DD-PBE0 on HSE06 geometries predicts that a Re_Ga center in wurtzite gallium nitride (charge +3, spin 1/2, about Cs symmetry, nucleus: Ga with 4 N at 1.91 to 2.08 Å, 3.25 Å from the atom with the most spin, mean of 2 alike) (remark: the isotropic part lacks core polarization) has an A_iso(⁶⁹Ga) of 63.8 MHz and a ⁶⁹Ga anisotropic hyperfine parameter b (A∥ = a + 2b) of 6.03 MHz.